Simulation summary

When the (001) surface of Au5Sn4 [I4/m] (4.1 Å film) is calculated with DFT-r2SCAN (remark: doubtful: it includes the strain energy of another functional's geometry), the specific surface energy is 0.61 J m-2.

We ran DFT-PBEsol on Ca₄YSe₅(001) surface [I4/mmm] (14.6 Å film) and found that its specific surface energy is 0.43 J m-2.

When the (110) surface of Ba3CuIn [C2/m] (8.4 Å film) is calculated with PET-OMAD-S (machine-learned potential), the specific surface energy is 0.25 J m-2.

We ran DFT-HSE06 on the (100) surface of Fe4CoPt3 [I4/mmm] (7.5 Å film) (remark: doubtful: it includes the strain energy of another functional's geometry) and found that its specific surface energy is 2.05 J m-2.